Simulation summary

With PBEsol ΔSCF on r2SCAN+rVV10 geometries, we obtain for a surface Hf atom (bonded to 4 F and 4 O; 2.2 Å below the adsorbate-free surface's top heavy atom; one of 2 alike) beside intact adsorbed benzotriazole on fluorinated monoclinic HfO2(-111), with 18.3 F per nm² (coverage 0.76 per nm²) (remark: its lab check passed, but had no case like this; the surface is metastable, as it has a lower form; a bond of the surface opens; less sure for a transition metal in a compound) a core-level Hf 4f7/2 binding-energy shift (relative to the substrate's own line) of 0.84 eV.